Computed values

Within LAK on r2SCAN geometries, an O atom (bonded to 3 In and 1 Ga; 3.41 Å from the defect) at an O vacancy holding one H (charge -1; as H on metal; the missing O was bonded to 2 In and 1 Ga; nearest metals In at 1.6 Å, In at 2.0 Å, In at 2.9 Å, In at 3.5 Å and Ga at 3.5 Å) in low-density a-InGaZnO4 (ρ = 5.24 g/cm³) (remark: such values missed their lab check; a learned potential made the glass; metals trap two of the electrons, and in HSE06 such forms are almost never as stable as charge +1) is found to have a quadrupole coupling C_Q of ¹⁷O of -3.04 MHz.